NaFe(SeO4)2 (C2/m), at 300 K / r2SCAN+U / median free path of the heat carriers 5.5 nm / median speed of heat-carrying phonons 2.5 km/s / median heat-carrier lifetime 2.5 ps
Cs4KLiGa2F12 (R-3m, rhombohedral), T = 300 K / r2SCAN / median free path of the heat carriers 11 nm / median speed of heat-carrying phonons 1.8 km/s / median heat-carrier lifetime 6.0 ps